First-principles data

EV93 run on Y6ZnSe5 (space group C2/m) finished: near-Fermi-level density of states (DOS, window half-width ≈ 0.4 eV) = 0.369 states/eV per atom
optB88-vdW run on Sr3Au2Pb4 (space group C2/m) (remark: doubtful: this method may have relaxed the cell to another structure than the given one) finished: V/N = 31.7 Å3/atom
MACE-MPA-0 (machine-learned potential) run on chalcopyrite BeGeAs2(110) slab, 3.8-Å-thick slab finished: surface formation energy = 0.68 J m-2
r2SCAN run on ZrCoGe(001) slab (space group #129), 19.2-Å-thick slab finished: work function = 2.99 eV
LDA run on HfZr3Ir4Sn4 (space group #6) finished: computed bandgap energy = 0.00 eV
rev-vdW-DF2 run on 1T-CrTe2, two-dimensional structure, 3-layer slab finished: work function = 5.31 eV
r2SCAN run on BaYPt2P2 (space group P-3m1), (11-20) surface, 10.3 Å film finished: average distance from each atom to its closest neighbor = 2.606 Å, vertical distance between the film's topmost and bottommost nuclei = 8.841 Å, separation of the closest pair of atoms = 2.323 Å
HSE12 run on MnFeAl(110) slab (space group #107), 9.4-Å-thick slab (remark: doubtful) finished: work function = 4.51 eV
HSE06 run on Fe5Pt2Pd2Ni(110) slab (space group #99), 5.6-Å-thick slab (remark: doubtful: it includes the strain energy of another functional's geometry) finished: surface formation energy = 1.80 J m-2
HSE06 run on CaPt2Ga2, (100) film, about 8 Å thick (on the ordered crystal's own axes), with Ba for the outermost Ca finished: computed bandgap energy = 0.00 eV
HSE06 run on Be2Zn3Se5(11-20) slab (space group #160), 3.8-Å-thick slab finished: computed Eg (direct) = 3.888 eV
r2SCAN+SOC run on SrMgAu5(100) slab (space group #119), 14.3-Å-thick slab finished: work function = 4.44 eV
SevenNet-l3i5 (machine-learned potential) run on BaGaF5 (space group #15) finished: enthalpy of formation = -3.21 eV atom⁻¹
PBEsol run on CuSiAsS (space group #160) finished: enthalpy of formation = -0.30 eV atom⁻¹
AM05+U run on LaNiSiN (space group #129), P_N, substitution level 1/8 finished: near-Fermi-level density of states (DOS, window half-width ≈ 0.4 eV) = 0.452 states/eV per atom
PBEsol+SOC run on NdCu2In (space group Fm-3m), (110) surface, 4.7 Å film finished: work function = 2.81 eV
MACE-MPA-0 (machine-learned potential) run on Mg8Ga (space group #139) finished: bulk modulus K = 37 GPa
PET-OMat-S (machine-learned potential) run on Y4Ag2ZnAl(10-10) slab (space group #166), 5.8-Å-thick slab finished: surface formation energy = 1.04 J m-2
MACE-MPA-0 (machine-learned potential) run on Mn4CoPd2Ni (space group #139) finished: GH = 60.81 GPa, Hill-averaged Young's modulus = 162.3 GPa, elastic stiffness c11 = 194.7 GPa, elastic stiffness c12 = 145.8 GPa, elastic stiffness c13 = 145.2 GPa, elastic stiffness c33 = 207.7 GPa
r2SCAN run on L12 TaRh3(111) slab (space group #221), 8.9-Å-thick slab finished: work function = 4.93 eV
r2SCAN+SOC run on Sr3PdSn3Bi2(10-10) slab (space group #189), 21.2-Å-thick slab finished: work function = 2.78 eV
GAM run on CaCu3Si2Ge2O12 (space group #12) finished: V/N = 9.4 Å3/atom
HSE06 run on Nb3In (space group #223), Ir_In, substitution level 1/8 finished: near-Fermi-level density of states (DOS, window half-width ≈ 0.4 eV) = 0.914 states/eV per atom
HSE06 run on Zr6Ti12O (space group #166), neutral V_Ti (13-fold site), 38-atom supercell, referenced to the pure elements (remark: doubtful: it includes the strain energy of another functional's geometry) finished: energy of formation = 2.39 eV